Computed values

C substituting for Si at the coincidence interface of C54 TiSi2(001) with bcc Ta(110), most stable site, one solute atom per 1.18 nm², matched at 6:15 surface cells, rotated by 10.7°, Ta strained by 1.6% and 0.2%, with a the shortest axis and c the longest by r2SCAN meta-GGA (remark: an idealized interface, with no sites tried inside the Ta; a lower, rearranged form isn't counted) => shortest C-Si distance from the solute 1.97 Å, shortest C-Ti distance from the solute 2.11 Å, shortest C-Ta distance from the solute 2.24 Å, Bader charge of the C solute -2.13 e, Voronoi volume of the C solute 10.2 Å³